H/Ge(111) at 1 ML coverage (one H atop each surface Ge), band of the Ge-H stretch of GeH bonded to three Ge (5 modes per cell) at the reacting site before the step Ge-H* + SiMe3(NMe2) → Ge-SiMe3* + HNMe2, 1.2 nm² supercell
functional: r2SCAN+rVV10
minimum harmonic wavenumber among the band's modes: 2040 cm-1
harmonic frequency ω of the band's highest-frequency mode: 2051 cm-1

V_O containing one H in amorphous In_3Al_1Zn_2O_x, Q = 0, H coordination: 1 × Zn at 1.71 Å, 2 × Al at 1.95, 1.96 Å, H to nearest O: 2.61 Å
functional: DFT (r2SCAN)
remark: a learned potential made the glass
Bader charge of H: -1.00 e